DFT results

Compound	Symmetry	System	Method	Lattice contribution to the thermal conductivity [W/m-K]	Lattice thermal conductivity κ_l in the absence of isotopic disorder [W/m-K]	Lattice thermal conductivity of a polycrystal with 100 nm grains [W/m-K]	Thermal diffusivity of the lattice [mm²/s]	Constant-volume heat capacity [MJ/(m³ K)]	Anharmonic phonon line width in % of frequency (heat-capacity-weighted average)
YAl₂N₃	#36	for T = 300 K	r2SCAN	19	19	8.8	8.5	2.26	0.76